r2SCAN+U and HSE06 run on Fe1 Ge1 Ni2 O6 (P1) finished: highest infrared-active longitudinal optical mode frequency = 724 cm-1
r2SCAN run on Cd4 Mg1 O5 (I4/m) finished: highest infrared-active longitudinal optical mode frequency = 520 cm-1
r2SCAN run on B6 Ba3 H2 O13 (Pc) finished: highest infrared-active longitudinal optical mode frequency = 3437 cm-1
r2SCAN run on Ca2 N5 Ta1 W1 (Cmc21) finished: highest infrared-active longitudinal optical mode frequency = 939 cm-1
r2SCAN and HSE06 run on Ag2 O7 P2 (C2/m) finished: highest infrared-active longitudinal optical mode frequency = 1233 cm-1
r2SCAN and HSE06 run on orthorhombic perovskite NaOsO3 finished: highest infrared-active longitudinal optical mode frequency = 829 cm-1
r2SCAN+U and HSE06 run on Ag2 Cu1 F7 Fe1 (C2/c) finished: highest infrared-active longitudinal optical mode frequency = 582 cm-1
r2SCAN and HSE06 run on O6 Rh1 Sr1 Te1 (P-31c) finished: highest infrared-active longitudinal optical mode frequency = 695 cm-1